According to GGA-PBEsol, LuZnPO (R-3m) has an elastic Debye temperature of 378.0 K.
According to r²SCAN, In₅Lu₃ (Cmmm) (cell parameters taken from Sc₃In₅) has an elastic Debye temperature of 246.3 K.
At the GGA-PBEsol level, Co₅MoCr₂ (Cmmm) shows an elastic Debye temperature of 571.3 K.
At the r²SCAN level, Y₅CSe₄ (I4/m) shows an elastic Debye temperature of 347.5 K.
According to PET-OMat-S (machine-learned potential), Zn₄IrCr (C2/m) (remark: not the ground state) has an elastic Debye temperature of 356.5 K.
At the MACE-MPA-0 (machine-learned potential) level, zinc pyrophosphate (Zn₂P₂O₇) (P2₁/c) shows an elastic Debye temperature of 493.4 K.
At the GGA-PBEsol level, PtCd₂Sr (Cmcm) shows an elastic Debye temperature of 191.3 K.
According to GGA-PBEsol, RuPd3Ir2Si3 (Amm2) has an elastic Debye temperature of 337.6 K.
According to HSE, Ca2CN2H2 (P-3m1) has an elastic Debye temperature of 465.2 K.
At the GGA-PBEsol level, Cs₆O₂ClBr (Cmmm) (cell parameters taken from Rb₆O₂ClBr) shows an elastic Debye temperature of 122.7 K.
According to N12, Sc₂ZnGeN₄ (I-42m) has an elastic Debye temperature of 489.8 K.
At the r²SCAN level, CdHg3Zn4S8 (P3m1) shows an elastic Debye temperature of 233.8 K.
According to GGA-PBEsol, Zn₃MgBa₄Ge₄ (Imm2) has an elastic Debye temperature of 251.2 K.
At the GGA-PBEsol level, CuPN₂ (I-42d) shows an elastic Debye temperature of 693.0 K.
According to GGA-PBEsol, GaCuAu₄ (Cmmm) has an elastic Debye temperature of 164.6 K.
At the r²SCAN level, YAl3O6 (R-3) shows an elastic Debye temperature of 776.4 K.
At the GGA-PBEsol level, CaSr₃S₄ (P4/mmm) shows an elastic Debye temperature of 357.9 K.
According to SevenNet-l3i5 (machine-learned potential), GaRhZr (P6₃/mmc) has an elastic Debye temperature of 185.3 K.
At the EAM (force field) level, PtCoAl (P-62m) shows an elastic Debye temperature of 160.1 K.
According to GGA-PBEsol, BaPd2Cd (Pmmn) has an elastic Debye temperature of 177.4 K.
At the PET-OMat-S (machine-learned potential) level, CrFe2Ru (P4mm) (remark: not the ground state) shows an elastic Debye temperature of 425.5 K.
At the r²SCAN level, MnCoY (Pmma) shows an elastic Debye temperature of 346.3 K.
At the GGA-PBEsol level, Ni₃Ti (Pmmn) shows an elastic Debye temperature of 485.8 K.
According to MACE-MPA-0 (machine-learned potential), CoNiAs (F-43m) has an elastic Debye temperature of 369.4 K.